DFT results

La5FeRe3O16 (P-1)
functional: r²SCAN+U
mean Bader charge (La): 2.20 e
mean Bader charge (Fe): 1.49 e
mean Bader charge (Re): 2.44 e
mean Bader charge (O): -1.24 e